Calculated properties

## aluminum oxide in R-3, neutral missing Al atom (site 3 of 3), in the aluminum-rich limit, using a cell of 40 atoms
PET-OMat-S (machine-learned potential) results
formation energy E_f: 10.8 eV

## (100) ordered TiGe0.5Si1.5 surface in C2, 6.3 Å thick
PBEsol results
surface formation energy: 2.0 J/m2

## (001) δ-hafnium nitride surface, 13.5 Å thick
LDA results
remark: doubtful: it includes the strain energy of another functional's geometry
surface formation energy: 1.8 J/m2

## Ge in P43212, (001) surface, 7.1 Å film, hydrogen-capped
PBE results
film thickness t between the outermost non-hydrogen atom centers: 5.692 Å
minimum pair distance r_min (H atoms omitted): 2.443 Å

## TiSn3O8 in P3m1
r²SCAN results
V/N: 28 Å^3/atom

## SrHBr in P4/nmm
r²SCAN results
calculated band gap E_g: 4.4 eV

## CsRbSnI6 in F-43m
BLYP results
remark: doubtful: the gap is so narrow that the bands may be inverted
m_h* (harmonic average over directions): 1.226 m₀

## beta-GaSe in P63/mmc, sheet, 1 layer
PBE+D3(BJ) results
VBM depth below vacuum: 5.9 eV
measured: GaSe (phase not stated): ionisation energy = 5.4 eV